Simulation summary

formula, symmetry, system, method, remark, result
Mo2Ru, No. 227, -, DFT (r2SCAN), -, crystallographic density Dx 10.49 g/cc; mean NN distance 2.686 Å; lattice parameter along the a axis 7.184 Å; average bond length from Mo to its 6 closest atoms 2.540 Å
YInGe2O7, No. 5, -, DFT (PBEsol), -, average electronic part of the relative permittivity 3.768; zero-frequency electronic refractive index (directional average) 1.941
NbIr, No. 10, -, DFT (r2SCAN), -, wavenumber of the lowest-lying optical phonon at the Brillouin zone centre (negative if imaginary) 77.82 1/cm
CuHg2InSe4, No. 82, -, DFT (LDA), -, atomic volume 25.8 Å3/atom
ScAuO2, No. 194, +0.5% biaxial strain in the (0001) plane, AM05, -, electron effective mass 0.60 mₑ
Al4PAs2Sb, No. 111, -, DFT (PBEsol), -, elastic modulus C13 52.64 GPa; elastic modulus C33 104.0 GPa; elastic modulus C44 48.26 GPa; Poisson's ratio from the Hill-averaged bulk and shear moduli 0.273; Vickers hardness predicted by an empirical model 5.637 GPa; longitudinal sound velocity vl (polycrystalline) 5.770 km s⁻¹
LiTlI2, Cmcm, -, DFT (LDA), doubtful, electron effective mass 0.35 mₑ
NaMnCl3, R-3, +1.5% biaxial strain in the (11-20) plane, DFT (LDA), -, highest spin magnetic moment among all atomic sites 4.607 μB